Simulation summary

[GGA-PBEsol] intermetallic CaCuZnAl in R3m, no. 160: formation energy per atom = -0.2 eV per atom
[PBEsol+D3(BJ)] Br4Cl2CsLiSn in C2, no. 5: calculated band-gap energy = 2.2 eV
[LDA] OSb2Sr4 in I4mm, no. 107: calculated minimum direct band gap = 1.034 eV
[evGW0@r2SCAN] C2SiTi in P-4m2, no. 115, -1% axial strain in the [001] direction: calculated minimum direct band gap = 1.007 eV
[GGA-PBEsol] Al2NP in P3m1, no. 156, at p = 3 GPa (remark: without LO-TO splitting): highest optical phonon frequency at Γ = 738 cm^-1
[LDA] AuInTe2 in I-42m: hole eff. mass (directional harmonic avg.) = 0.437 m_e
[r²SCAN] La2PtGe3 (lanthanum platinum germanide) in Imm2, no. 44: density of states within about 0.2 eV of the Fermi energy = 0.424 states/eV per atom
[r²SCAN] SrBiAsO6 in P312: formation energy per atom = -1.7 eV per atom
[HSE06] BaO8P2Ti in P-3m1, no. 164: calculated band-gap energy = 4.1 eV; vs measured: BaO8P2Ti (phase not stated): band gap 3.8 eV (298 K)
[rMS-RPBEl] YCr2Ga2C in P4/mmm: formation energy per atom = -0.4 eV per atom
[r²SCAN] Li2Hg2PSb in R3m, -0.5% uniaxial strain along [1-100]: volume = 22 Å3/atom
[mBJ] C2GeSi4Sn5 in Cm, no. 8, ε_biax = +2% in the (001) plane, all other strains zero: calculated band-gap energy = 0.0 eV
[r²SCAN] HfMoVN3 (hafnium molybdenum vanadium nitride) in Imm2, no. 44: density of states within about 0.2 eV of the Fermi energy = 0.503 states/eV per atom
[PET-OMat-S (machine-learned potential)] α-NbPd3 (remark: without LO-TO splitting): highest optical phonon frequency at Γ = 196 cm^-1
[HSE06] K2GaH5 (potassium gallium hydride) in P4/mmm, no. 123, keeping the K2AlH5 lattice: calculated minimum direct band gap = 2.572 eV
[r²SCAN] NaLi2Sb in Fm-3m: formation energy per atom = -0.7 eV per atom
[r²SCAN] KIrS2 in P63/mmc: m_e* = 0.43 m_e
[HSE06] MoN2 (molybdenum nitride) in P63/mmc, no. 194, -2.4% axial strain in the [11-20] direction: calculated band-gap energy = 1.5 eV
[GGA-PBEsol] Mg3InN in Pm-3m (remark: without LO-TO splitting): highest optical phonon frequency at Γ = 432 cm^-1
[SevenNet-0 (machine-learned potential)] LuScO4 (lutetium scandium oxide) in Cm, no. 8: shear modulus (VRH average) = 37.77 GPa, Hill Young's modulus E_H = 102.4 GPa, Poisson's ratio (Hill) = 0.355, polycrystalline longitudinal sound velocity = 4.965 km s⁻¹, aggregate shear-wave velocity V_S = 2.353 km s⁻¹, Debye temperature derived from elastic moduli = 349.0 K
[GGA-PBEsol] intermetallic CaY2Ru in P4/mmm, no. 123 (remark: without LO-TO splitting): highest optical phonon frequency at Γ = 192 cm^-1
[B3LYP] CaFeO8S2 in C2/m, no. 12: lowest q = 0 optical phonon frequency ν_opt (minus sign if imaginary) = 63.77 cm^-1
[MACE-MPA-0 (machine-learned potential)] Ca4YScS6 in C2/m (remark: without LO-TO splitting): highest optical phonon frequency at Γ = 265 cm^-1
[r²SCAN] CGe2Si3 in I-4m2, no. 119: volume = 17 Å3/atom
[GGA-PBEsol] CdHgS2 (cadmium mercury sulfide) in P-4m2, no. 115: calculated band-gap energy = 0.2 eV
[r²SCAN] Cl2FRb in P4/mmm, no. 123, +1% axial strain in the [100] direction: lowest q = 0 optical phonon frequency ν_opt (minus sign if imaginary) = 57.45 cm^-1
[GGA-PBEsol] SrAl2P2 (strontium aluminum phosphide) in R-3m, no. 166: second-order elastic constant C44 = 42.13 GPa, Poisson's ratio (Hill) = 0.235, polycrystalline longitudinal sound velocity = 6.441 km s⁻¹, aggregate shear-wave velocity V_S = 3.793 km s⁻¹, Debye temperature derived from elastic moduli = 444.1 K
[GGA-PBEsol] Cs2AgTaSe4 (cesium silver tantalum selenide) in Fddd, no. 70, uniaxially strained by +2% along [010], zero transverse strain (remark: without LO-TO splitting): highest optical phonon frequency at Γ = 278 cm^-1
[HSE06] In3AlSb4 in I-42m: volume = 33 Å3/atom
[HSE06+D3(BJ)] BiRhI6 in C2: calculated band-gap energy = 1.8 eV
[r²SCAN] intermetallic Ta2Ga5Co in C222, no. 21: formation energy per atom = -0.1 eV per atom
[GGA-PBEsol] NaLaSeS in C2/m (remark: doubtful): m_e* = 0.60 m_e